Simulation summary

With r²SCAN on r²SCAN+rVV10 geometries, we obtain for a P atom (bonded to 3 H, and to Al of the surface) of intact adsorbed PH3 on clean α-Al₂O₃(0001) slab (θ = 0.73 nm⁻²) a P Bader charge (ground state) of 1.41 e, a final-state Bader charge of P, including the core-hole charge of 0.24 e and an increase in the adsorbate's Bader electron population with the core hole (an overestimate of the charge transfer) of 0.19.
Calculations on single Pb atom on freestanding monolayer h-BN with one N vacancy (adsorbed from below) with r²SCAN+rVV10 (remark: this method missed its lab check) yield an out-of-plane position relative to the sheet center plane of -2.14 Å.
Calculations on wurtzite GaN with 33.3% La on the cation sublattice ((0001) monodomain film, in-plane biaxial strain +3%, a single quasi-random Ga₃₂La₁₆N₄₈ configuration) with PBEsol (remark: not checked against measurements) yield a C11 of 144 GPa, a C12 of 80 GPa, a C13 of 92 GPa, a C33 of 191 GPa and a C44 of 45 GPa.
Calculations on the gas-phase ion-pair formation e⁻ + CBr2I2 → CBrI2⁺ + Br⁻ + e⁻ with r²SCAN-D4//ωB97X-D3(BJ) (remark: not checked against measurements) yield a thermodynamic threshold energy at 0 K of 6.23 eV.